Simulation summary

PBEsol ΔSCF on r²SCAN+rVV10 geometries run on clean GaN(10-10), surface Ga atom (bonded to 3 N, and to N of the adsorbate; level with the adsorbate-free surface's top heavy atom; Ga-N 1.92 to 1.96 Å, Ga-adsorbate N 1.96 Å) beside intact adsorbed Sn(NMe2)4, coverage 1.01 per nm² (remark: its lab check passed, but had no case like this) finished: ΔBE(Ga 2p3/2) vs. the substrate peak = 0.36 eV